vdW-DF2 run on Ag2AcBSe2S2 in C2 finished: mixing enthalpy with respect to I222 AcAg2BS4 and I222 AcAg2BSe4 = 2.388 meV/atom
SCAN+rVV10 run on ordered MgS0.25Te0.75 in Pmn21 finished: formation enthalpy = -1.13 eV atom⁻¹
HSE06 hybrid DFT run on WMoIrCo intermetallic in Pmmm, (001) biaxial strain, ε∥ = +2.4%, ε⊥ = 0 finished: electronic density of states near the Fermi level (within about 0.2 eV) = 0.384 states/eV per atom, Fermi-surface average of vF = 7.787 10⁵ m/s, strain energy per atom = 34.76 meV/atom, average of the two in-plane principal stresses (tension taken as positive) = 16.28 GPa
r2SCAN meta-GGA run on scandium indium bismuth oxide ScInBiO2 in I4mm, (001) in-plane biaxial strain of +1.2% finished: mean atomic volume = 18.6 A^3/atom
r2SCAN meta-GGA run on indium gallium phosphide InGa2P3 in Cmc21, (100) in-plane biaxial strain of +1.2% finished: length of lattice vector a = 3.913 Å, cell length b = 20.81 Å, c lattice constant = 6.586 Å, ρ_calc = 4.300 g/cm3, mean nearest-neighbour (NN) spacing = 2.404 Å, minimum first-shell coordination distance d_min of P = 2.371 Å
r2SCAN meta-GGA run on Zn2CdSSe2 in I-4m2 finished: mean atomic volume = 23.5 A^3/atom
PBEsol+D3 run on hydrogen in Pa-3 finished: minimum optical phonon frequency ω_min at the Γ point (imaginary modes negative) = 152.9 cm^-1
DFT-LDA run on MgBa2SeO6 in Fm-3m finished: mh* (harmonic average over directions) = 1.246 m_0, Voigt–Reuss–Hill shear modulus = 87.45 GPa, Hill Young's modulus EH = 217.3 GPa, C11 = 219.9 GPa, C12 = 101.2 GPa